Calculated properties

crystal; case; method; remark; thermodynamic charge-state transition energy (0/-1) from the top of the silicon valence band [eV]
ordinary Si–Si bond with additional N in the vicinity of the interface of SiO2 with (001) silicon (model 3); at a depth of 1.6 Å in the Si from interface 1; TASK; "one site in one model; a metastable level in HSE06; its rebonding leaves an atom further out short of a bond; the same calculation in HSE06 missed its lab check"; 0.60